First-principles data

With optB88-vdW//rev-vdW-DF2, we obtain for the surface reaction CHCHCHCHCCHC(ads) + O(ads) → CCHCHCHCCHC(ads) + OH(ads) on Rh(111) (remark: not checked against measurements) a ΔE_rxn (species adsorbed separately) of 0.15 eV.
With PBEsol, we obtain for P21/c Hf₀.₅Zr₀.₅O₂ with 3.12% of the cations replaced by Sr, charge-balanced by O vacancies at 1.56% site concentration (on a (001) polar-phase template at -3% epitaxial strain, in its own energetically favored orientation, one Zr₁₆Hf₁₅SrO₆₃ quasirandom configuration) (remark: not checked against measurements) a theoretical VBM–CBM gap (counting any defect levels) of 3.8 eV.